According to PBE+U, double perovskite NiMnLu2O6 has an average volume per atom of 10.7 Å³ per atom.
According to DFT (PBEsol), Sr2AlTaO6 in C2/m (+3% uniaxial strain along [010]) has an average volume per atom of 12.0 Å³ per atom.